Calculated properties

DFT (PBEsol) run on Ti2VRh [P4/mmm] finished: bulk modulus = 181 GPa
PET-OMat-S (machine-learned potential) run on RbNaZn2Sb2 [P-3m1] finished: bulk modulus = 24 GPa
PET-OMat-S (machine-learned potential) run on Zr2VGa3 [R-3m] finished: bulk modulus = 110 GPa
PET-OMat-S+D3(BJ) (machine-learned potential) run on CsRb3Br8 [Cm] finished: bulk modulus = 11 GPa
MACE-MPA-0 (machine-learned potential) run on Mg2HgZn2O5 [R3m] finished: bulk modulus = 105 GPa
MACE-MPA-0 (machine-learned potential) run on Fe3Pt6MnNi2 [C2/m] (remark: not the ground state) finished: bulk modulus = 196 GPa
SevenNet-l3i5 (machine-learned potential) run on La2Cu2GeSn [P-6m2] finished: bulk modulus = 64 GPa
MACE-MPA-0 (machine-learned potential) run on MgTiIrGa [F-43m] finished: bulk modulus = 173 GPa
DFT (PBEsol) run on HgGa2SnAs4 [I-42m] finished: bulk modulus = 61 GPa
HSE06 hybrid DFT run on Sc3SiTe2 [Immm] finished: bulk modulus = 72 GPa
MACE-MPA-0 (machine-learned potential) run on La2Au4Zn3Cd [C222] finished: bulk modulus = 72 GPa
DFT (PBEsol) run on Cd2Hg3ZnS6 [Cm] finished: bulk modulus = 62 GPa
PET-OMAD-S (machine-learned potential) run on Mg2AgGaTe4 [I-42m] finished: bulk modulus = 39 GPa
r²SCAN+D3(BJ) run on TaPdTe3S [P3m1] finished: bulk modulus = 38 GPa
DFT (PBEsol) run on NaMgSb [F-43m] finished: bulk modulus = 34 GPa
PET-OMat-S (machine-learned potential) run on HfTiGe [Ima2] finished: bulk modulus = 130 GPa
HSE06 hybrid DFT run on RhPt2Zn [P4/mmm] finished: bulk modulus = 233 GPa
SevenNet-l3i5 (machine-learned potential) run on ZnCdCu4O6 [Pmm2] finished: bulk modulus = 69 GPa
DFT (PBEsol) run on Y2GaSi2 [Immm] finished: bulk modulus = 89 GPa
DFT (PBEsol) run on FeGa2 [Fddd] finished: bulk modulus = 157 GPa
HISS run on BaCa3Si8 [R32] finished: bulk modulus = 68 GPa
DFT (PBEsol) run on fluorite CdF2 [Fm-3m] finished: bulk modulus = 108 GPa; vs observed: bulk modulus = 105.4 GPa (adiabatic)
PET-OMat-S (machine-learned potential) run on Mn4Pt4BiSb3 [P-43m] finished: bulk modulus = 102 GPa
DFT (PBEsol) run on In4PAsSb2 [P-42m] finished: bulk modulus = 50 GPa
DFT (PBEsol) run on Rb2K2BeP2 [R-3m] finished: bulk modulus = 18 GPa
PET-MAD-S 1.6 (machine-learned potential) run on Sn2Ge3Si3 [Cmm2] finished: bulk modulus = 64 GPa
SevenNet-l3i5 (machine-learned potential) run on BaPd2Zn [R-3m] finished: bulk modulus = 46 GPa
DFT (PBEsol) run on GaAl6N3As4 [C2/m] finished: bulk modulus = 90 GPa
PET-OMAD-S (machine-learned potential) run on TiVRu2N2 [Imm2] (remark: doubtful: the cell is unstable against strain in DFT) finished: bulk modulus = 242 GPa
r2SCAN meta-GGA run on RbNa2YCl6 [R3] finished: bulk modulus = 18 GPa
rVV10 run on MgTiAuLi [F-43m] finished: bulk modulus = 84 GPa
PET-OMAD-S (machine-learned potential) run on ZrAl3 [R-3m] finished: bulk modulus = 95 GPa